Simulation summary

HSE06+SOC run on ditin trioxide [C2/m], conduction electrons finished: Seebeck coefficient at 600 K (doping 1e+18 per cm³) = -511 μV/K, Seebeck coefficient at 600 K (doping 1e+19 per cm³) = -315 μV/K, Seebeck coefficient at 600 K (doping 1e+20 per cm³) = -139 μV/K, Seebeck coefficient at 600 K (doping 1e+21 per cm³) = -73 μV/K
HSE06+SOC run on TaO2 [I41/a], electrons finished: Seebeck coefficient at 600 K (doping 1e+18 per cm³) = -747 μV/K, Seebeck coefficient at 600 K (doping 1e+19 per cm³) = -549 μV/K, Seebeck coefficient at 600 K (doping 1e+20 per cm³) = -352 μV/K, Seebeck coefficient at 600 K (doping 1e+21 per cm³) = -168 μV/K
HSE06+SOC run on perovskite SrHfS3 [Pnma], holes finished: Seebeck coefficient at 600 K (doping 1e+18 per cm³) = 577 μV/K, Seebeck coefficient at 600 K (doping 1e+19 per cm³) = 381 μV/K, Seebeck coefficient at 600 K (doping 1e+20 per cm³) = 202 μV/K, Seebeck coefficient at 600 K (doping 1e+21 per cm³) = 92 μV/K
r2SCAN+SOC run on ZnSnAsP [Cc], electrons (remark: The undoped crystal's own electrons and holes change the coefficient by 10 μV/K or more up to 10¹⁸ per cm³ at 900 K, and the second set's often at heavier doping and lower temperature too. Those values hang on the gap, and on giving electrons and holes the same relaxation time. r2SCAN usually makes a gap too narrow. HSE06 gives these bands a gap of 1.14 eV) finished: Seebeck coefficient at 600 K (doping 1e+18 per cm³) = -257 μV/K, Seebeck coefficient at 600 K (doping 1e+19 per cm³) = -130 μV/K, Seebeck coefficient at 600 K (doping 1e+20 per cm³) = -136 μV/K
r2SCAN+SOC run on Ba(ClO3)2·H2O [C2/c], conduction electrons finished: Seebeck coefficient at 600 K (doping 1e+18 per cm³) = -771 μV/K, Seebeck coefficient at 600 K (doping 1e+19 per cm³) = -572 μV/K, Seebeck coefficient at 600 K (doping 1e+20 per cm³) = -374 μV/K, Seebeck coefficient at 600 K (doping 1e+21 per cm³) = -178 μV/K
r2SCAN+SOC run on orthorhombic-I hafnium(IV) oxide [Pbca], conduction electrons finished: Seebeck coefficient at 600 K (doping 1e+18 per cm³) = -723 μV/K, Seebeck coefficient at 600 K (doping 1e+19 per cm³) = -525 μV/K, Seebeck coefficient at 600 K (doping 1e+20 per cm³) = -327 μV/K, Seebeck coefficient at 600 K (doping 1e+21 per cm³) = -139 μV/K
HSE06 run on fergusonite erbium orthoniobate, hole-type charge carriers finished: Seebeck coefficient at 600 K (doping 1e+18 per cm³) = 735 μV/K, Seebeck coefficient at 600 K (doping 1e+19 per cm³) = 537 μV/K, Seebeck coefficient at 600 K (doping 1e+20 per cm³) = 342 μV/K, Seebeck coefficient at 600 K (doping 1e+21 per cm³) = 171 μV/K
HSE06+SOC run on Na3MoO3F3 [R3], holes (remark: The holes are so heavy that they may hop rather than move in bands, which the calculation assumes) finished: Seebeck coefficient at 600 K (doping 1e+18 per cm³) = 850 μV/K, Seebeck coefficient at 600 K (doping 1e+19 per cm³) = 651 μV/K, Seebeck coefficient at 600 K (doping 1e+20 per cm³) = 452 μV/K, Seebeck coefficient at 600 K (doping 1e+21 per cm³) = 252 μV/K
r2SCAN+SOC run on TiCoAs [Pnma], electrons (remark: The undoped crystal's own electrons and holes change the coefficient by 10 μV/K or more up to 10²⁰ per cm³ at 300 K, up to 10²¹ at 600 K and up to 10²¹ at 900 K, and the second set's often at heavier doping and lower temperature too. Those values hang on the overlap, and on giving electrons and holes the same relaxation time. r2SCAN can close a real gap. HSE06 gives these bands no gap) finished: Seebeck coefficient at 600 K (doping 1e+18 per cm³) = -11 μV/K, Seebeck coefficient at 600 K (doping 1e+19 per cm³) = -11 μV/K, Seebeck coefficient at 600 K (doping 1e+20 per cm³) = -16 μV/K, Seebeck coefficient at 600 K (doping 1e+21 per cm³) = -47 μV/K
r2SCAN+SOC run on Ti3SnO7 [P2_1/m], hole-type charge carriers finished: Seebeck coefficient at 600 K (doping 1e+18 per cm³) = 753 μV/K, Seebeck coefficient at 600 K (doping 1e+19 per cm³) = 554 μV/K, Seebeck coefficient at 600 K (doping 1e+20 per cm³) = 356 μV/K, Seebeck coefficient at 600 K (doping 1e+21 per cm³) = 160 μV/K
HSE06+SOC run on Au3NbTe2Se2 [Cmm2], hole-type charge carriers finished: Seebeck coefficient at 600 K (doping 1e+18 per cm³) = 466 μV/K, Seebeck coefficient at 600 K (doping 1e+19 per cm³) = 276 μV/K, Seebeck coefficient at 600 K (doping 1e+20 per cm³) = 136 μV/K, Seebeck coefficient at 600 K (doping 1e+21 per cm³) = 76 μV/K
HSE06+SOC run on HfSnSi2O7 [C2], hole-type charge carriers finished: Seebeck coefficient at 600 K (doping 1e+18 per cm³) = 753 μV/K, Seebeck coefficient at 600 K (doping 1e+19 per cm³) = 555 μV/K, Seebeck coefficient at 600 K (doping 1e+20 per cm³) = 358 μV/K, Seebeck coefficient at 600 K (doping 1e+21 per cm³) = 170 μV/K